Computed values

[harmonic transition-state theory on rev-vdW-DF2] reaction RuCp2* → Ru(Cp)* + (Cp)* on Ru(10-15) precovered with 8.9 NH per nm², 1.69 nm² surface supercell (remark: this method missed its lab check on clean surfaces' barriers; may be too fast, as any rise to the separated fragments isn't counted): 200 °C forward rate constant, log10(k/s⁻¹) = -2.3, 300 °C forward rate constant, log10(k/s⁻¹) = 0.1, 400 °C forward rate constant, log10(k/s⁻¹) = 1.8, log10 γ (reaction probability per gas-phase collision with the surface, no blocking by the layer, 300 °C) = -9.7
[B2GP-PLYP-D3(BJ)//ωB97X-D3(BJ)] gas-phase ion-pair formation e⁻ + Sc(OEt)3 → Sc(OEt)2⁺ + OEt⁻ + e⁻ (remark: not checked against measurements): thermochemical threshold Eth(0 K) = 8.93 eV
[r2SCAN meta-GGA] single F-for-O substitution in an amorphous oxide with cation composition In:Ga:Zn = 2:3:1, threefold O site in the pristine host, with Ga at 1.83 Å and In at 2.01 and 2.33 Å (remark: a learned potential made the glass; not checked against measurements; one site in one model): Fermi level, counted upwards from the conduction band minimum, at which the ion takes two electrons and parts into a neutral O vacancy and a distant ion (charge +1) = -0.02 eV
[spin-polarized r2SCAN+rVV10 on geometries relaxed without spin] RuO2/o-Hf0.5Zr0.5O2/RuO2 stack in short circuit ((001)-oriented Pca2_1 film, O-terminated (100) electrodes), 8 cation planes thick, ordered alloy, rutile RuO2 strained to fit the film, abrupt single-domain model, polarization counted from cubic fluorite, with 1/2 O added for each outermost cation at its top interface, polarized toward the top interface (remark: the same calculation in HSE06 missed its lab check): electron injection barrier at the electrode from which the polarization points away = 3.70 eV, conduction-band offset from the electrode Fermi level (P toward the interface) = 4.12 eV, φBp at the interface where P points from the electrode into the film = 0.95 eV, p-type Schottky barrier with polarisation pointing towards the interface = 0.53 eV